| Crystal | Space group | System | Method | Computed bandgap energy [eV] |
|---|---|---|---|---|
| Pt3S2Se2Te2 | Cm, No. 8 | - | HSE06 | 0.00 |
| (110) MgZr2Ti surface | P4/mmm, No. 123 | t_film = 8.5 Å | HISS | 0.00 |
| Ta5WAs6 | Amm2 | - | r2SCAN | 0.00 |
| Na2AlScSe4 | P2/m, No. 10 | - | r2SCAN | 1.34 |
| Sn2Ge5C | Pm, No. 6 | - | PBEsol | 0.00 |
| ordered Zn0.5Cd0.5SnSb2 | I-4, No. 82 | - | HSE06 | 0.31 |
| ordered WSe0.5Te1.5 | P21/m, No. 11 | two-dimensional (2D) nanosheet, 2-layer-thick film | GW (G0W0@PBEsol) | 1.46 |
| K2IrBr6 | Fm-3m | (111) surface, 17.6 Å film | BEEF-vdW | 0.00 |
| Ti4CuGa5 | P4/m | (110) surface, 4.4 Å film | LDA | 0.00 |
| ScZr2Bi | Cmcm, No. 63 | - | N12 | 0.00 |
| Ag4Cu | P4/mmm, No. 123 | - | r2SCAN | 0.00 |
| Ba2H2BrCl3 | Pm, No. 6 | - | evGW@r2SCAN | 8.45 |
| (110) GaAl2P3 surface | C2221, No. 20 | t_film = 10.4 Å | HISS | 1.71 |
| (100) Sr2SnSb2 surface | P4/mbm, No. 127 | t_film = 4.1 Å | HSE06 | 0.00 |
| (001) La2PtPd2 surface | Immm, No. 71 | t_film = 4.0 Å | HSE06 | 0.00 |
| ReW2Ni12 | I4/m | - | HSE06 | 0.00 |